Simulation summary

## La4NiPdN4 (lanthanum nickel palladium nitride) (Cmmm)
r²SCAN results
theoretical density: 7.382 g/cm^3
⟨dNN⟩: 2.155 angstrom
a-axis length: 5.293 angstrom
b lattice parameter: 12.49 angstrom
c-axis length: 5.286 angstrom
Ni–neighbour distance averaged over the 2 closest atoms: 1.909 angstrom

## Fe2As2SbP (C2/m)
r²SCAN results
theoretical density: 7.380 g/cm^3
⟨dNN⟩: 2.348 angstrom
a-axis length: 10.63 angstrom
b lattice parameter: 5.814 angstrom
c-axis length: 8.019 angstrom
lattice parameter β (conventional cell): 131.2 degrees

## SrSbVO5 (P-1)
HSE06 results
theoretical density: 4.350 g/cm^3
⟨dNN⟩: 1.875 angstrom
a-axis length: 5.882 angstrom
b lattice parameter: 7.091 angstrom
c-axis length: 7.313 angstrom
Sb–neighbour distance averaged over the 5 closest atoms: 2.226 angstrom

## Ca2Cu8SbAs3 (Amm2)
r²SCAN results
theoretical density: 6.852 g/cm^3
⟨dNN⟩: 2.547 angstrom
a-axis length: 3.958 angstrom
b lattice parameter: 10.65 angstrom
c-axis length: 10.75 angstrom
Sb–neighbour distance averaged over the 6 closest atoms: 2.604 angstrom